half-Heusler PtTiGe [F-43m], (111)-plane biaxial strain: -0.5%
functional: GGA-PBE
volume: 17.9 Å³ per atom

CuAu-I ordered InGaAs₂, +1% biaxial (001) strain at constant perpendicular cell length
functional: r²SCAN
energy relative to the unstrained cell: 2.109 meV/atom
mean in-plane stress, positive in tension: 1.377 GPa

ZnMgSiO₄ [C2/m], -3% [010] uniaxial strain, lateral dimensions fixed
functional: GLLB-SC
remark: doubtful
hole mass (harmonic mean over directions): 1.675 m_e

AgH4YO4 [P2/m]
functional: PBE0@PBE
theoretical smallest direct gap: 4.275 eV

WTaS₄ [P-6m2], (0001)-plane biaxial strain: -1%
functional: PBE+D3(BJ)
volume: 17.8 Å³ per atom

V₂NbTiN₄ [P3m1], (0001)-plane biaxial strain: -4.5%
functional: LDA
volume: 10.5 Å³ per atom

Mg8S7Se [P3m1], +0.5% uniaxial strain along [1-100]
functional: HSE06@PBE
theoretical band gap: 3.51 eV

ZnFe₃Rb₂F₁₂ [C2/m]
functional: r²SCAN
net magnetic moment: 0.24 μB per atom

cubic gallium monoarsenide, -1% [111] uniaxial strain
functional: bond-order (force field)
energy relative to the unstrained cell: 0.844 meV/atom
uniaxial stress, positive in tension: -1.186 GPa

GaAlN2 [P3m1]
functional: GGA-PBE
theoretical smallest direct gap: 2.687 eV

Al₂Ga₂InAs₅ [I-4m2]
functional: SevenNet-l3i5 (machine-learned potential)
volume: 24.9 Å³ per atom

Cr₃Te₄, two-dimensional crystal
functional: RPBE
work function: 4.80 eV